Calculations on Sc2PdCu (space group #123) with PBEsol yield a ρλ perpendicular to the c-axis of 7.737 10⁻¹⁶ Ω m² and a c-axis resistivity–mean free path product of 9.681 10⁻¹⁶ Ω m².
With r2SCAN, we obtain for BaCaSr4In2O2 (space group #139) an atomic volume of 28 Å³ per atom.